* Si5CGe4 (space group I-4m2), +2.4% shear strain between [110] and [001]: DFT-PBEsol (remark: without LO-TO splitting) highest zone-center phonon 517 cm⁻¹
* Ti2SnC (space group R3m): DFT-HSE06 (remark: without LO-TO splitting) highest zone-center phonon 627 cm⁻¹
* CsRbS2 (space group Pmc21): PET-OMAD-S+D3(BJ) (machine-learned potential) (remark: without LO-TO splitting) highest zone-center phonon 461 cm⁻¹
* RbCsI2S6 (space group Pm): DFT-PBEsol (remark: without LO-TO splitting) highest zone-center phonon 335 cm⁻¹